- a-InGaZnO4 at a low density of 5.24 g/cm³, Ga atom (bonded to 4 O; 3.56 Å from the defect) at an O vacancy holding one H (charge -1; as H on metal; the missing O was bonded to 1 Ga and 2 Zn; nearest metals Zn at 1.6 Å, Ga at 1.7 Å, Zn at 2.1 Å, Zn at 2.8 Å and Zn at 3.7 Å): r²SCAN (remark: such values missed their lab check; a learned potential made the glass; it may ionize in a larger cell; metals trap two of the electrons, and in HSE06 such forms are almost never as stable as charge +1) C_Q(⁷¹Ga) -8.1 MHz, η_Q 0.48
- Pca2₁ Hf0.5Zr0.5O2 with 6.25% Al on cation sites, compensated by vacancies on 1.56% of O sites, ε = -3% (biaxial), (001) film, Hf15Zr15Al2O63 SQS supercell, uniform P reversal, oxygen moving across the cation planes via a Pbcm structure: r²SCAN (remark: not checked against measurements) ΔE_sw (switching barrier) 111.9 meV per formula unit, reaction energy of polarization switching, E_final − E_initial, without dopant rearrangement 14.9 meV per formula unit, switched charge density along c divided by two (P_s) 70.8 μC/cm²
- (2×1) Si(100) with one chlorine atom chemisorbed on each atom of the surface dimers, etch step (*Si)2(*SiCl)Si• + XeF2(g) → (*Si)2(*SiCl)SiF + XeF(g) (the dangling bond taking F from XeF2), A_cell = 1.18 nm²: HSE06-D3(BJ)//r²SCAN+rVV10 (remark: this method missed its lab check on barriers; no saddle was found; semilocal DFT tends to lower or remove radicals' barriers) overall E_a (max. rise from any state to a later one, incl. desorption) 0.21 eV
- Si3Ge (P-4m2) with Ga on 4.17% of the Si sites (1.5×10²¹ cm⁻³), ordered alloy, periodic array of neutral dopants, site beside 2 Si and 2 Ge, at the undoped r2SCAN lattice, site symmetry mm2, no spin-orbit coupling: TASK on r²SCAN geometries (remark: the same calculation in HSE06 missed its lab check; another form is close in energy, and other methods may prefer it) Drude optical mass parallel to c for the rigid valence bands of the undoped host with the same number of holes 0.344 m_e, rigid-band in-plane (⊥ c) optical effective mass of the undoped host at the same hole density 0.343 m_e
- Si2ON2 (Cmc21), Ti on Si's site, in the growth that favours it most, with chemical potentials relative to the elements of -2.87 eV for Ti and -1.69 eV for Si: r²SCAN with HSE06 band edges (remark: an unsure finite-size correction; not checked against measurements) defect formation energy at the valence band maximum (q = -3) 18.43 eV, defect formation energy at the valence band maximum (q = -4) 25.97 eV
- methyl-terminated amorphous SiO2 with residual OH (2.8 Si-CH3 and 1.4 OH per nm²), a model of SiOCH, reaction [C3H8Si]H* + RuO4 → [C3H8Si]ORuO2(OH)* at a full inhibitor layer of (dimethylamino)trimethylsilane (bound by SiMe3(NMe2) + H* → SiC3H9* + C2H7N; 0.7 per nm²), in-plane cell area 1.45 nm²: r²SCAN+rVV10 (remark: an unconfirmed saddle; one patch of a glass that a learned potential made; the slab may have a lower form) H–O distance between the reacting atoms in the transition state 1.12 Å, C–O distance between the reacting atoms in the transition state 2.33 Å, C–H distance between the reacting atoms in the transition state 1.46 Å
- one Ti atom on free-standing monolayer h-BN with a 21.8° tilt boundary of pentagons and heptagons, with N-N bonds, where it lands from above, in a periodic sheet of 96 atoms: HSE06+rVV10 on r²SCAN+rVV10 geometries (remark: the cell has a second, opposite boundary) HOMO energy referenced to vacuum at the atom-bearing face -3.44 eV, LUMO energy referenced to vacuum at the atom-bearing face -2.11 eV
- monoclinic hafnia (P21/c, no. 14), point defect P(i): DD-RSH-CAM (remark: a lower state may be missing; this method missed its lab check) q_max (stable charge states) 5 e, minimum stable charge q_min -3 e
- normal Al-O bond near the interface of a-Al2O3 on a-In3GaZn2O8, 2.8 Å into the amorphous Al2O3 from interface 2, total charge 0, reaction: Al-O + H2O → Al-OH + H-O: r²SCAN + transition-state theory with a kT/h prefactor (remark: one path at one site in one model; the bonds that change differ from those named; may include a change elsewhere in the stack; not checked against measurements) log10 k_f (k_f in s⁻¹, ZPE-corrected) at 125 °C 7.8, log10 k_f (k_f in s⁻¹, ZPE-corrected) at 400 °C 10.1
- alpha-aluminum oxide (R-3c, no. 167), point defect P(O), in the q = -1 charge state: GGA-PBEsol shortest P–Al distance around P (×2) 2.09 Å, stretching force constant between phosphorus and each of its 2 nearest aluminum atoms 19.5 eV/Å², phosphorus–aluminum separation for the 3rd to 4th closest neighbouring aluminum atoms 2.17 Å, P–Al bond-stretching force constant k (3rd–4th closest Al atoms) 13.8 eV/Å²
- gaseous Sb(SiMe3)2, name: bis(trimethylsilyl)antimony: ωB97M-V without VV10//ωB97X-D3(BJ) (remark: not checked against measurements) mean static electronic polarizability ⟨α⟩ 26.7 Å3
- OH adlayer on the Mo(110) surface, slab cell with a surface area of 1.12 nm²: rev-vdW-DF2 E_f per adsorbate at 0.9 nm⁻² (average, referenced to H2O(g) and H2(g)) -1.41 eV, E_f per adsorbate at 2.7 nm⁻² (average, referenced to H2O(g) and H2(g)) -1.42 eV, E_f per adsorbate at 5.3 nm⁻² (average, referenced to H2O(g) and H2(g)) -1.37 eV, E_f per adsorbate at 8.0 nm⁻² (average, referenced to H2O(g) and H2(g)) -1.33 eV, E_f per adsorbate at 10.7 nm⁻² (average, referenced to H2O(g) and H2(g)) -1.32 eV, E_f per adsorbate at 14.3 nm⁻² (average, referenced to H2O(g) and H2(g)) -1.21 eV
- H at the asymmetric 52.2° grain boundary (3 -4 0)/(2 -11 10) (Σ75) in fcc Cu, lowest arrangement found, 4.17 solute atoms per nm²: PBEsol + Landauer transport (remark: the same calculation in r2SCAN missed its lab check on pure metals' clean boundaries; the solute changed the boundary's structure; may depend on the cell's size; may not be converged) RA_doped − RA_clean 0.059 fΩ m², ASR (area-specific resistance) 0.254 fΩ m², mean probability of electron backscattering at the interface 22.9 %, area-normalised Landauer conductance, G/A 0.9015 ×10¹⁵ S/m²
- (001)-(2×1) surface of Si, clean away from the reaction site, reaction SiH2Cl* → SiHCl* + H* (decomposition of an adsorbed fragment; the group's H moves to a surface Si atom that is three or more bonds from its site, and its Si atom bonds to a surface Si atom that is two bonds from its site) at the two atoms of one dimer (Si-SiH2Cl and Ge-Cl), in-plane supercell area 2.36 nm²: r²SCAN+rVV10 (remark: not checked against measurements; a bare dimer is flat rather than buckled in some state) energy change of the reaction -0.66 eV, ΔE_rxn, product at the best site found -0.87 eV
- wurtzite Al0.67Sc0.33N alloyed with B at 8.33% of the cation sites, (0001) thin film, -2% epitaxial strain, one Al28Sc16B4N48 SQS supercell, lowest unconstrained path found for ferroelectric switching of 48 f.u.: LDA (remark: not checked against measurements) ΔE_sw (switching barrier) 46.6 meV per formula unit
- layered hexagonal AlN alloyed with Gd (33.3% of the cation sublattice), flat layers imposed, fully relaxed, single Al32Gd16N48 SQS: GGA-PBEsol (remark: not checked against measurements) E − E_wz 208.8 meV per formula unit
- gaseous RhBr(CO)3⁻, doublet, anion of: bromotricarbonylrhodium: ωB97X-D3(BJ) Rh–Br interatomic distance 2.590 Å, length of the shortest bond between central Rh and ligand C 1.868 Å, maximum centre-to-ligand Rh–C distance 1.924 Å, min ∠Br-Rh-C 94 deg, largest Br–Rh–C bond angle 149 deg, minimum bond angle θ(C–Rh–C) 96 deg
- bare Al(111), etch step HF(g) → F (on 1 Al) + H (on 3 Al) (HF breaking its H-F bond), 1.10 nm² cell: transition-state theory on RPBE//r²SCAN+rVV10 (remark: not checked against measurements) log10 r (r in s⁻¹ per free site) from the gas phase at 1 Torr, 25 °C -1.7, log10 r (r in s⁻¹ per free site) from the gas phase at 1 Torr, 250 °C 0.4, log10 r (r in s⁻¹ per free site) from the gas phase at 1 Torr, 600 °C 1.7
- amorphous indium gallium oxide with an atomic In:Ga ratio of 3:1, In atom (bonded to 6 O; 2.76 Å from the defect) at interstitial H (charge -1; as a hydroxyl; nearest metals In at 2.6 Å, In at 2.6 Å, In at 2.6 Å, In at 2.8 Å and In at 3.1 Å): HSE06 on r²SCAN geometries (remark: such values missed their lab check, which had only other elements; a learned potential made the glass; it may ionize in a larger cell; metals trap two of the electrons, and in HSE06 such forms are almost never as stable as charge +1; includes a lasting rearrangement of the glass; the sign means little, as η is near 1) indium-115 quadrupolar coupling C_Q 135 MHz
- In3Ir (P42/mnm, no. 136), r2SCAN lattice parameters and atomic positions: LAK + Boltzmann transport with a constant mean free path (remark: not checked against measurements) transverse Lorentz-force magnetoresistance Δρ/ρ (mean over three axes, B × MFP = 100 T nm) 3.2 %, transverse Lorentz-force magnetoresistance Δρ/ρ (mean over three axes, B × MFP = 1000 T nm) 110 %, three-axis-averaged longitudinal orbital magnetoresistance at Bλ = 100 T·nm 2.2 %, three-axis-averaged longitudinal orbital magnetoresistance at Bλ = 1000 T·nm 44 %
- intermediate in the aqueous cleavage of the Si-H bond of Si(SiH3)2(OH)-H (a cluster model of silicon) by OH⁻, 3 further explicit waters, etchant at 1 mol/L, associative path; at this point: adduct: B3LYP-D4/C-PCM interatomic distance r(Si-H) for the bond to the departing group 1.488 Å
- the reaction HCN* → CH* + N* on N/Ti-terminated TiN(100): harmonic transition-state theory on optB88-vdW//rev-vdW-DF2 (remark: the same calculation in rev-vdW-DF2 missed its lab check on barriers) log₁₀ of the forward rate constant k_f (s⁻¹) at 200 °C -15.5, log₁₀ of the forward rate constant k_f (s⁻¹) at 300 °C -10.6, log₁₀ of the forward rate constant k_f (s⁻¹) at 400 °C -7.2, log10 of the backward rate constant in site⁻¹ s⁻¹ at 300 °C and unit coverages 5.9, log10 of the probability of reaction per surface impingement from the gas at 300 °C -21.1
- polar orthorhombic (Pca21) HfO2 with Gd on 6.25% of the cation sites and compensating vacancies on 1.56% of the O sites, (111) film at -2% biaxial strain, one quasi-random Hf30Gd2O63 cell, single domain, axis 1 the long one and 3 along the polarization as counted from fluorite: LDA (remark: not checked against measurements) d33,f along the film normal -2.79 pm/V
- a single Mo adatom on one layer of pseudomorphic Ti on Ta(110): transition-state theory on r²SCAN+rVV10 with PBEsol's prefactor (remark: not checked against measurements; the program warned about an electronic state; the added element's arrangement is assumed; the prefactor is assumed, and may be tenfold off) exchange frequency per pathway with a surface atom at 25 °C 0.22 s⁻¹, exchange frequency per pathway with a surface atom at 100 °C 110 s⁻¹, exchange frequency per pathway with a surface atom at 250 °C 120000 s⁻¹, exchange frequency per pathway with a surface atom at 400 °C 6.1e+06 s⁻¹